1. CuAuIn2Te4 (P-42m): r2SCAN+rVV10 density ρ 6.58 g/cm³, signed distance to the hull of all other phases (positive above) 11 meV atom⁻¹, E_coh 3.21 eV/atom
2. cubic CsCdBr3: r2SCAN+rVV10 density ρ 4.86 g/cm³, signed distance to the hull of all other phases (positive above) 18 meV atom⁻¹, E_coh 2.79 eV/atom; vs observed: CsCdBr3 (hexagonal, P63/mmc): density = 4.77 g/cm³
3. Co2BeGe2 (I4/mmm), no spin: DFT-r2SCAN density ρ 7.80 g/cm³, E_coh 4.03 eV/atom, DOS(EF) 0.666 per eV per atom
4. Li4CdO3 (Cm, monoclinic): DFT-r2SCAN density ρ 3.90 g/cm³, signed distance to the hull of all other phases (positive above) 63 meV atom⁻¹, E_coh 3.73 eV/atom
5. orthorhombic TmCrO3: DFT-r2SCAN density ρ 8.41 g/cm³, signed distance to the hull of all other phases (positive above) -41 meV atom⁻¹
6. V2WCl7 (Cm, monoclinic): r2SCAN+U density ρ 3.69 g/cm³
7. CaPt6B2 (Cmcm, orthorhombic): DFT-PBE density ρ 13.35 g/cm³, signed distance to the hull of all other phases (positive above) 126 meV atom⁻¹, E_coh 5.69 eV/atom, DOS(EF) 0.48 per eV per atom
8. triclinic RuP4: r2SCAN+rVV10 density ρ 4.82 g/cm³, signed distance to the hull of all other phases (positive above) -47 meV atom⁻¹, E_coh 4.71 eV/atom; vs observed: density = 4.84 g/cm³ (h (triclinic), 298 K, X-ray density)
9. NaZnGa (Cmcm): DFT-r2SCAN density ρ 4.72 g/cm³, E_coh 1.91 eV/atom, DOS(EF) 0.25 per eV per atom
10. Eu2(CN2)F2 (I4/mmm, tetragonal): DFT-r2SCAN density ρ 6.08 g/cm³, signed distance to the hull of all other phases (positive above) 33 meV atom⁻¹, E_coh 5.58 eV/atom, DOS(EF) 0.24 per eV per atom
11. CrF3 (Pnma, orthorhombic): r2SCAN+U density ρ 3.79 g/cm³, signed distance to the hull of all other phases (positive above) 5 meV atom⁻¹; vs observed: CrF3 (rhombohedral, R-3c): density = 3.8 g/cm³
12. Sc2MnCo3 (R-3m, rhombohedral): DFT-r2SCAN density ρ 6.18 g/cm³, E_coh 4.52 eV/atom, DOS(EF) 0.68 per eV per atom
13. Ca2CoNi3 (R-3m): DFT-r2SCAN density ρ 5.69 g/cm³, signed distance to the hull of all other phases (positive above) 51 meV atom⁻¹, E_coh 3.86 eV/atom, DOS(EF) 0.62 per eV per atom
14. Zr4Pd3Sn4 (P-43m, cubic): DFT-r2SCAN density ρ 7.84 g/cm³, signed distance to the hull of all other phases (positive above) 110 meV atom⁻¹, E_coh 5.08 eV/atom, DOS(EF) 0.17 per eV per atom
15. Rb2VBr6 (I4/mmm): r2SCAN+U+rVV10 density ρ 4.22 g/cm³, signed distance to the hull of all other phases (positive above) 3 meV atom⁻¹
16. SrFeH8 (I-4m2): DFT-r2SCAN density ρ 3.11 g/cm³, signed distance to the hull of all other phases (positive above) 50 meV atom⁻¹, E_coh 2.73 eV/atom
17. CaIrZn4 (Cmcm, orthorhombic), ISPIN = 1: DFT-r2SCAN density ρ 7.60 g/cm³, E_coh 2.79 eV/atom, DOS(EF) 0.482 per eV per atom
18. VOBr (Pmmn, orthorhombic): DFT-PBE density ρ 3.96 g/cm³, signed distance to the hull of all other phases (positive above) 52 meV atom⁻¹, E_coh 4.91 eV/atom, DOS(EF) 0.86 per eV per atom; vs observed: density = 4.53 g/cm³ (X-ray density)
19. Rb2CrCl4 (I4/mmm, tetragonal): DFT-r2SCAN density ρ 3.01 g/cm³, signed distance to the hull of all other phases (positive above) 7 meV atom⁻¹, E_coh 3.38 eV/atom; vs observed: Rb2CrCl4 (phase not stated): density = 2.91 g/cm³
20. Ca2Ge2ICl5 (R-3m, rhombohedral): r2SCAN+rVV10 density ρ 3.06 g/cm³, signed distance to the hull of all other phases (positive above) 44 meV atom⁻¹, E_coh 3.89 eV/atom
21. β-LiSn: DFT-r2SCAN density ρ 4.93 g/cm³, signed distance to the hull of all other phases (positive above) -21 meV atom⁻¹, E_coh 2.75 eV/atom, DOS(EF) 0.24 per eV per atom
22. Ta2NbB2 (P4/mbm, tetragonal): DFT-PBE density ρ 12.46 g/cm³, signed distance to the hull of all other phases (positive above) 2 meV atom⁻¹, E_coh 7.82 eV/atom, DOS(EF) 0.27 per eV per atom
23. Pb2LuSbO6 (R3, rhombohedral): DFT-r2SCAN density ρ 9.43 g/cm³, signed distance to the hull of all other phases (positive above) 21 meV atom⁻¹, E_coh 5.02 eV/atom
24. FeIrSbO6 (P-421m): DFT-r2SCAN density ρ 7.86 g/cm³, E_coh 4.83 eV/atom